DFT results

We ran DFT-HSE06 on a neutral Mg vacancy (9-fold site) in MgCuAs (Pnma) (48-atom cell, from the pure elements) (remark: doubtful: it includes the strain energy of another functional's geometry) and found that its energy of formation is 1.6 eV. We ran DFT-r2SCAN on a neutral Mo vacancy in Mo$_{2}$Ta$_{3}$ (No. 166) (35-atom cell, Ta-rich) and found that its energy of formation is 3.1 eV. We ran r2SCAN+rVV10 on the neutral Li interstitial in Ga$_{4}$N$_{3}$P (No. 31) (32-atom cell, from the pure elements) (remark: doubtful: it includes the strain energy of another functional's geometry) and found that its energy of formation is 1.6 eV. We ran r2SCAN+D3(BJ)-ATM on a neutral Cs vacancy in ZrAgCsF$_{6}$ (No. 149) (54-atom cell, from the pure elements) and found that its energy of formation is 6.0 eV. We ran DFT-HSE06 on a neutral S-on-Pd antisite defect in SnPdS (No. 29) (24-atom cell, from the pure elements) (remark: doubtful: it includes the strain energy of another functional's geometry) and found that its energy of formation is 1.5 eV. When a neutral Ge-on-Te antisite defect (next to 3 Ag and 3 Sb) in Ag$_{4}$GeSb$_{3}$Te$_{8}$ (No. 166) (32-atom cell, from the pure elements) is calculated with DFT (LDA), the energy of formation is 0.9 eV. When a neutral Zn-on-P antisite defect in ZnCaSrPAs (No. 36) (30-atom cell, from the pure elements) is calculated with DFT-r2SCAN, the energy of formation is 3.6 eV. We ran DFT-PBEsol on a neutral Ga vacancy (site 3 of 6) in Ga$_{8}$N$_{7}$P (No. 8) (32-atom cell, from the pure elements) and found that its energy of formation is 3.3 eV. When a neutral N vacancy (site 1 of 8) in Ga$_{3}$In$_{3}$Sc$_{2}$N$_{8}$ (No. 8) (32-atom cell, from the pure elements) is calculated with SevenNet-l3i5 (machine-learned potential), the energy of formation is 2.3 eV. We ran PET-OMat-S (machine-learned potential) on a neutral C self-interstitial in TiSi$_{2}$C$_{3}$ (No. 8) (48-atom cell, from the pure elements) and found that its energy of formation is 1.5 eV. We ran MACE-MPA-0 (machine-learned potential) on a neutral Se vacancy (site 1 of 2) in BiCr$_{4}$Se$_{8}$ (No. 166) (26-atom cell, from the pure elements) and found that its energy of formation is 1.4 eV. When a neutral Zr vacancy (next to 6 Se) in Zr$_{3}$Se$_{2}$Te$_{4}$ (No. 164) (36-atom cell, from the pure elements) is calculated with r2SCAN+D3(BJ), the energy of formation is 7.7 eV. When a neutral Mo-on-Nb antisite defect (site 2 of 3) in MoNb$_{2}$N$_{3}$ (No. 187) (48-atom cell, from the pure elements) is calculated with DFT-PBEsol, the energy of formation is 1.9 eV. When a neutral Ta vacancy (site 2 of 2) in Rh$_{2}$NbTa$_{5}$ (No. 115) (32-atom cell, from the pure elements) is calculated with SevenNet-0 (machine-learned potential), the energy of formation is 2.2 eV. When a neutral Y interstitial in Y2Au3AgGa4 (P-4m2) (30-atom cell, from the pure elements) is calculated with SOGGA (remark: doubtful: it includes the strain energy of another functional's geometry), the energy of formation is 1.1 eV. We ran DFT-HSE06 on a neutral Ge vacancy (site 4 of 8) in Ge$_{2}$Si (No. 8) (72-atom cell, Ge-rich) (remark: doubtful: it includes the strain energy of another functional's geometry) and found that its energy of formation is 3.3 eV. We ran DFT-PBEsol on a neutral O vacancy (next to 2 Al) in NbAlBa$_{2}$O$_{6}$ (No. 123) (40-atom cell, from the pure elements) and found that its energy of formation is 4.4 eV. When a neutral C vacancy in anti-CdCl2-type Y$_{2}$C (36-atom cell, C-rich) is calculated with DFT-PBEsol, the energy of formation is 1.2 eV. When a neutral Zn-on-Ag antisite defect in ZnAgZr$_{4}$ (No. 123) (24-atom cell, from the pure elements) is calculated with DFT (LDA) (remark: doubtful: it includes the strain energy of another functional's geometry), the energy of formation is 0.1 eV. When the neutral H interstitial in Pb$_{8}$S$_{5}$Se$_{3}$ (No. 25) (32-atom cell, from the pure elements) is calculated with optB88-vdW (remark: doubtful: it includes the strain energy of another functional's geometry), the energy of formation is 1.2 eV. When a neutral Zn self-interstitial in Al$_{2}$Zn$_{2}$MgBa (No. 164) (24-atom cell, from the pure elements) is calculated with AM05 (remark: doubtful: it includes the strain energy of another functional's geometry), the energy of formation is 0.6 eV. We ran DFT-r2SCAN on a neutral Mo vacancy (8-fold site) in Mo$_{4}$Ti$_{2}$Si$_{5}$ (No. 15) (44-atom cell, from the pure elements) and found that its energy of formation is 0.8 eV. We ran DFT (LDA) on a neutral Ge-on-Sn antisite defect in SnGe$_{2}$C (No. 187) (32-atom cell, from the pure elements) (remark: doubtful: it includes the strain energy of another functional's geometry) and found that its energy of formation is 0.6 eV. When a neutral P-on-Sb antisite defect (site 1 of 2) in Al$_{5}$P$_{2}$Sb$_{3}$ (No. 44) (30-atom cell, from the pure elements) is calculated with DFT-PBEsol, the energy of formation is -0.8 eV.